| Formula | Case | Method | Remark | Impurity-induced excess boundary resistance (resistance × area) [fΩ m²] | Resistance–area product (RA) [fΩ m²] | Mean electron reflection probability [%] | Landauer conductance per unit cross-sectional area [×10¹⁵ S/m²] |
|---|---|---|---|---|---|---|---|
| Ru at the [001] Σ17 (410) symmetric tilt GB in fcc Cu | substitutional (Cu replaced), solute loading 1.26 atoms per nm² | LDA + Landauer transport | the same calculation in r2SCAN missed its lab check on pure metals' clean boundaries; what a magnetic solute adds depends strongly on the functional; the functionals differ on the solute's moment; may not be converged; its magnetic state is unsure | 0.176 | 0.301 | 25.5 | 0.8486 |
| Zn at the (11-24)[1-100] symmetric tilt grain boundary in hcp Ru | substituting for Ru, 3.1 solute atoms per nm² | PBEsol + Landauer transport | the same calculation in r2SCAN missed its lab check on pure metals' clean boundaries; may not be converged | -0.059 | 0.682 | 54.4 | 0.7980 |
| carbon at a coherent Σ3 (111)[11̄0] twin boundary in face-centered cubic iridium | interstitial solute, 1.3×10¹⁴ atoms/cm² | LAK + Landauer transport | the same calculation in r2SCAN missed its lab check on pure metals' clean boundaries; the solute hardly binds there; the solute's site lies off the boundary plane; may not be converged | 0.0368 | 0.136 | 20.2 | 1.484 |
| Zn at the Σ11 (113)[1-10] symmetric tilt grain boundary in fcc Al | substituting for Al, 1.08 solute atoms per nm² | PBEsol + Landauer transport | the same calculation in r2SCAN missed its lab check on pure metals' clean boundaries; may not be converged | 0.009 | 0.299 | 31.2 | 1.043 |
| Zn solute at the Rh Σ5(310)[001] STGB (fcc) | substitutional (Rh replaced), solute loading 4.38 atoms per nm² | PBEsol + Landauer transport | the same calculation in r2SCAN missed its lab check on pure metals' clean boundaries; may not be converged | 0.145 | 0.688 | 61.8 | 0.8979 |
| Ta at the Σ3 (111)[1-10] symmetric tilt grain boundary in bcc W | substituting for W, 2.87 solute atoms per nm² | PBEsol + spin-orbit coupling + Landauer transport | the same calculation in r2SCAN missed its lab check on pure metals' clean boundaries; the functionals differ widely on the added resistance; may not be converged | 0.030 | 1.47 | 53.8 | 0.3663 |
| symmetric Σ5 [001] tilt grain boundary on the (210) plane of CsCl-type NiAl containing W in place of Ni | GB solute coverage = 5.45 atoms nm⁻² | PBEsol + Landauer transport | the same calculation in r2SCAN missed its lab check on pure metals' clean boundaries; the solute changed the boundary's structure; may not be converged | 0.842 | 1.62 | 62.4 | 0.3842 |